compound & case & functional & ¹⁴N isotropic hyperfine coupling constant [MHz] & nitrogen-14 anisotropic hyperfine parameter (A∥ − a)/2 [MHz] & ¹⁴N quadrupole coupling constant e²qQ/h [MHz] & site spin magnetisation (Voronoi-cell integration) [electrons] \\
\hline
w-aluminum nitride & pair made of a nitrogen vacancy and a hafnium substitutional on aluminum, charge +1, spin 1/2, about Cs symmetry, nucleus: N with 4 Al at 1.88 to 1.91 Å, 3.57 Å from the atom with the most spin, mean of 2 alike & PBEsol on HSE06 geometries & 5.42 & 0.67 & 0.46 & 0.015 \\